Task: estimate the HSE06-D3(BJ)//r2SCAN+rVV10 result for the reaction P (second layer) + Si (top layer) → P (top layer) + Si (second layer) (direct exchange between the top two layers; the two bonded atoms swap places directly, with no adatom or vacancy to help) on adsorbate-free Si(001)-(2×1) strained biaxially by +3.0% in the surface plane (2.51 nm² cell) (remark: not checked against measurements; a bare dimer is flat rather than buckled in some state; its electronic state is in doubt; on this stretched face a flat dimer may be lower).
Answer: energy barrier 1.34 eV and E_a,rev 2.00 eV

Task: estimate the PBE0-D3(BJ)/SMD//B3LYP-D4 result for the aqueous-phase reaction between H2O and SiH3Br forming HBr and SiH3(OH) (undissociated molecules at 1 mol/L in pure water, no explicit solvent) (remark: checked against only a few measurements).
Answer: ΔG of reaction (25 °C) 12.1 kJ mol⁻¹

Task: estimate the r²SCAN result for a Ni_i center in AlNi (space group #221) (remark: not checked against measurements).
Answer: activation volume for migration 0.3 Å^3, Vineyard prefactor 2.5 THz and imaginary mode frequency at the transition state (absolute value) 0.7 THz

Task: estimate the RPA+rSE@PBEsol//r2SCAN+rVV10 result for Mo(CO)6 adsorbed on the β-Si3N4(0001) surface bearing 6.0 F and 6.0 NH groups per nm² (coverage 0.67 per nm², intact) (remark: not checked against measurements).
Answer: electronic adsorption energy ΔE_ads, exothermic negative -0.51 eV

Q: What does r2SCAN ΔSCF on r2SCAN+rVV10 geometries give for a Cl atom (in Cl2MoO; bonded to Mo) of the adsorbed product of the step MoO2Cl2 → MoOCl2* + O* on pristine Al(111) (coverage 0.91 per nm²) (remark: its lab check passed, but had no case like this; the product may have lower forms)?
A: The Fermi-referenced Cl 2p3/2 XPS binding energy calibrated to a single measured peak is 198.14 eV.

Q: What does RPBE//rev-vdW-DF2 give for the (311) surface of NiSi2 (space group Fm-3m) (outer planes as cut: Si/Si/Ni/Si at depths of 0.0/0.8/1.2/1.6 Å) (remark: not checked against measurements)?
A: The surface energy (at mid-range chemical potentials) is 1.24 J m-2.

Task: estimate the r2SCAN on HSE06 geometries result for a N_O center in monoclinic O2Zr (space group #14) (charge 0, spin 1/2, on the O site with 3 Zr at a mean 2.09 Å, about C1 symmetry, nucleus: Zr with 6 O at 2.04 to 2.27 Å and 1 N at 2.20 Å, 2.2 Å from the atom with the most spin) (remark: this charge is never the stable one).
Answer: ⁹¹Zr quadrupole coupling constant C_Q -28.7 MHz and site spin magnetisation (Voronoi-cell integration) -0.009 electrons

Task: estimate the r2SCAN+rVV10 result for the reaction SiH3(NiPr2) → SiH2(NiPr2)* + H* (SiH3(NiPr2) = (diisopropylamino)silane) at a full inhibitor layer of aniline (bound by aniline → C6H6N* + ½ H2; 2.0 per nm²) on bare W(110) (1.48 nm² cell) (remark: not checked against measurements).
Answer: E_TS − E(separated reactants) -3.68 eV, activation barrier from the adsorbed state 0.02 eV and energy change of reaction from isolated reactants to adsorbed products -4.05 eV

Q: What does harmonic transition-state theory on r2SCAN+rVV10//rev-vdW-DF2 give for the reaction MoCl4* + Si* → MoCl3* + SiCl* on Mo(110) precovered with 10.7 Si per nm² (1.12 nm² cell) (remark: the same calculation in rev-vdW-DF2 missed its lab check on clean surfaces' barriers; an adsorbed state may be short-lived; the saddle has no imaginary mode on a rigid slab; the surface itself rearranges; a lower minimum lies just before the saddle; may be too fast, as any rise to the separated fragments isn't counted)?
A: The log10(k_f/s⁻¹) at 200 °C, per site at unit coverages is 8.7, the log10(k_f/s⁻¹) at 300 °C, per site at unit coverages is 9.2 and the log10(k_f/s⁻¹) at 400 °C, per site at unit coverages is 9.5.

Q: What does one-shot HSE06 on r2SCAN+rVV10 orbitals and geometries give for an isolated AlN(0001) slab of 2 cation planes built from the P6_3mc wurtzite phase (2×2 cell, with 3 × (F⁻ added on the positive face and H⁺ added on the negative face) per 33 Å² cell) (remark: not checked against measurements; sensitive to the arrangement of H; the k-mesh can miss a band edge)?
A: The surface ionization energy at the positive end of the polarization is 9.30 eV, the ionization energy of the negative polar surface is 4.89 eV, the electron affinity (EA) on the face with positive polarisation charge is 5.28 eV, the electron affinity E_vac − E_C on the side with negative bound polarization charge is 0.87 eV and the calculated E_gap (counting any surface states) is 4.02 eV.

Task: estimate the r2SCAN+rVV10 result for Ca and Hf co-doped wurtzite AlN (8.33% and 8.33% of cation sites, respectively) (stress-free, one quasi-random Al40Ca4Hf4N48 cell, single domain).
Answer: clamped-ion contribution to the piezoelectric constant e33 -0.46 C m⁻², internal-strain contribution to the piezoelectric constant e33 2.19 C m⁻² and frozen-ion elastic constant C33 420 GPa

Q: What does HSE06//r2SCAN+rVV10 give for Ge(100)-(2×1), with one H on each dimer atom (remark: a thin slab's edges, which may be those of its other face)?
A: The valence band maximum relative to vacuum is -5.08 eV and the E_C relative to E_vac is -3.38 eV.

Task: estimate the CCSD(T)//ωB97X-D3(BJ) result for gaseous AlH3(PMe3) (name: trihydrido(trimethylphosphine)aluminium) (remark: not checked against measurements; the ion is at best metastable).
Answer: VDE (fragmented anion, loosely held together) 1.23 eV

Task: estimate the rev-vdW-DF2 result for pseudomorphic Pd on Pt(100) (remark: the same calculation in r2SCAN+rVV10 missed its lab check on wetting).
Answer: layer 1 addition energy per atom, relative to the equilibrium bulk metal (negative: wets) -0.19 eV, energy cost per atom of growing monolayer 2 from strain-free bulk metal -0.01 eV, energy cost per atom of growing monolayer 3 from strain-free bulk metal 0.01 eV, surface energy change Δγ at 1 ML, with the film metal referenced to its bulk -0.40 J m-2, mean adatom binding energy in the first ML, gas-phase atom reference (positive = bound) 4.22 eV and E_buried − E_overlayer per film atom, for the first monolayer under the top substrate layer 0.12 eV

Task: estimate the harmonic transition-state theory on RPBE//rev-vdW-DF2 result for the reaction Rh(acac)(cod)* → Rh(cod)* + acac* on Rh(111) precovered with 5.7 NH per nm² (1.57 nm² cell, acac: acetylacetonate, cod: 1,5-cyclooctadiene) (remark: may be too fast, as any rise to the separated fragments isn't counted).
Answer: log₁₀ of the reaction probability per gas-surface collision at 300 °C, without blocking by the layer -35.4

Task: estimate the r²SCAN result for a Zn atom (bonded to 4 O; 3.74 Å from the defect) at interstitial H (charge -1; as a hydroxyl; nearest metals In at 2.4 Å, In at 2.5 Å, Ga at 2.9 Å, Ga at 2.9 Å and In at 3.1 Å) in amorphous multicomponent oxide with In, Ga and Zn cations in a mole ratio of 4:2:3 (remark: such values missed their lab check; a learned potential made the glass; it may ionize in a larger cell; metals trap two of the electrons, and in HSE06 such forms are almost never as stable as charge +1; includes a lasting rearrangement of the glass).
Answer: ⁶⁷Zn quadrupolar coupling constant C_Q -23.7 MHz and asymmetry parameter η of the electric field gradient tensor 0.59

Q: What does CCSD(T)//ωB97X-D3(BJ) give for e + BHF → F + BH+ + 2e (dissociative ionization, gas phase) (remark: not checked against measurements)?
A: The thermodynamic energy threshold E_thr at 0 K is 15.99 eV.

Q: What does RPBE//rev-vdW-DF2 give for the reaction Ru(EtCp)(dmpd)* → Ru(dmpd)* + (EtCp)* on Ru(0001) precovered with 5.0 O per nm² (1.59 nm² cell, dmpd: 2,4-dimethylpentadienyl) (remark: the saddle is mainly another motion than the bond's breaking)?
A: The TS energy vs. gas-phase reactant is 2.45 eV.

Q: What does r²SCAN give for a Ga atom (bonded to 4 O; 3.67 Å from the defect) at an O vacancy (charge +2; the missing O was bonded to 1 In and 2 Ga; nearest metals Ga at 1.9 Å, Ga at 2.0 Å, In at 2.6 Å, In at 3.0 Å and Zn at 3.5 Å) in amorphous InGaZnO4 of low density (5.24 g/cm³) (remark: such values missed their lab check; a learned potential made the glass)?
A: The C_Q(⁷¹Ga) is -9.4 MHz and the asymmetry parameter η of the electric field gradient tensor is 0.69.

Q: What does HSE give for Si on In's site in zinc-blende InP (space group F-43m) (remark: this method missed its lab check)?
A: The most positive stable charge state is 1 e and the lower limit of the stable charge states is 0.00 e.

Task: estimate the r2SCAN + harmonic transition-state theory result for a Ge DB backed by three Ge atoms near the Ge(001)/GeO2 interface (0.9 Å into the Ge from interface 1, total charge +1, reaction: Ge-H + H in a bond of the channel → bare Ge + H2) (remark: one path at one site in one model; an end point may not be fully relaxed; more than one step, with one saddle converged; the reactants have a lower arrangement; a lower spin state wasn't relaxed; only H's modes are counted; no tunnelling; not checked against measurements).
Answer: factor by which the forward reaction is faster with hydrogen than with deuterium at 125 °C 1.9 and factor by which the forward reaction is faster with hydrogen than with deuterium at 400 °C 1.6

Q: What does HSE06-D3//r2SCAN+rVV10 give for SiCl4 adsorbed on bare bixbyite Y2O3(111) (coverage 0.52 per nm², reacted: split into SiCl3 (on O) and Cl (on Y), 1 Si-Cl bond opened) (remark: not checked against measurements; other products may be lower)?
A: The reaction energy for chemisorption from the gas, with reaction at the surface (negative = exothermic) is -4.34 eV.

Task: estimate the PBEsol ΔSCF on r2SCAN+rVV10 geometries result for a C atom (in CH3Ga; bonded to 3 H and Ga) of reacted GaMe3 (split into CH3Ga (on Ru), CH3 (on Ru) and CH3 (on Al and Ru)) on pristine RuAl (110) facet (coverage 1.00 per nm²) (remark: its lab check passed, but had no case like this; other products may be lower).
Answer: Fermi-referenced C 1s XPS binding energy calibrated to a single measured peak 283.91 eV

Q: What does HSE06-D3(BJ)//r2SCAN+rVV10 give for the etch step (*NH)(*O)2SiF + HF(g) + NH3(g) → (*NH)(*O)SiF2 + *OH + NH3(g) (HF breaking the Si-O back bond, with NH3 as the proton's relay; NH in place of one of the site's O neighbours) on α-cristobalite SiO2(101) surface with 4.9 single silanols/nm² (1.63 nm² cell) (remark: r2SCAN+rVV10 missed its lab check on barriers; a barrierless path may exist; a lower adsorbed state, with the proton already passed, may exist; the saddle may be that of another motion)?
A: The activation energy from the adsorbed state is 1.18 eV.

Task: estimate the PBEsol + defect scattering theory result for a Ni_Al center in Al2Cu (space group #140) (remark: not checked against measurements).
Answer: average residual resistivity per at.% over crystal directions, dilute limit 5.47 μΩ cm per at.%

Q: What does r2SCAN-D4//ωB97X-D3(BJ) give for the gas-phase dissociative electron attachment e⁻ + AlH3(NCMe) → AlH3⁻ + MeCN (NCMe: acetonitrile) (remark: not checked against measurements)?
A: The thermodynamic energy threshold E_thr at 0 K is 0.40 eV.

Q: What does HSE06 at r2SCAN's lattice give for Si on C's site next to a vacancy of C in 4H-SiC (space group P63mc) (4H polytype, charge +2, C1 symmetry, local vibrational mode: the 2nd highest of 2, in a phonon gap) (remark: its lab check passed, but had no case like this)?
A: The ν_harm is 650 1/cm.

Q: What does ωB97M-V//ωB97X-D3(BJ) give for e + TaFCl → F + TaCl+ + 2e (dissociative ionization, gas phase) (remark: not checked against measurements; a ground state's spin is unsure)?
A: The thermodynamic energy threshold E_thr at 0 K is 14.06 eV.

Q: What does PBEsol (partly with r2SCAN force constants) + T-matrix and Boltzmann transport give for Hf on Al's site in α-Al2O3 (space group R-3c) (neutral, 1 unpaired electron, 1e20 defects/cm³) (remark: the same calculation in r2SCAN missed its lab check; leaves out scattering by the defect's spin or reorientation; may not be converged in the phonon mesh; the force constants are rough; sensitive to a small gap between the defect's levels)?
A: The in-plane (⊥ c) lattice thermal conductivity at 300 K is 24.9 W/mK and the κ_L ∥ c at 300 K is 25.7 W/mK.

Task: estimate the r2SCAN-D4//ωB97X-D3(BJ) result for O⁺ fragment ion production via e⁻ + RuOBr → RuBr + O⁺ + 2e⁻ in the gas phase (remark: not checked against measurements; a ground state's spin is unsure).
Answer: thermodynamic energy threshold E_thr at 0 K 18.84 eV

Task: estimate the PBEsol ΔSCF on r2SCAN+rVV10 geometries result for a Si atom (bonded to 3 C and Cl) of intact adsorbed SiMe3Cl on pristine TiN (100) facet (coverage 0.86 per nm²) (remark: its lab check passed, but had no case like this; at best metastable, as a reacted form is lower; the hole is probably overscreened in this small cell).
Answer: Fermi-referenced Si 2p3/2 XPS binding energy calibrated to a single measured peak 102.46 eV

Task: estimate the rev-vdW-DF2 result for adsorbed CH3 on the Co/Si-terminated (100) surface of CoSi (1.17 nm² cell) (remark: not checked against measurements; the surface itself rearranges).
Answer: E_ads per adsorbate at 11.1 nm⁻² (average, negative = bound) -1.59 eV and E_ads per adsorbate at 11.9 nm⁻² (average, negative = bound) -1.44 eV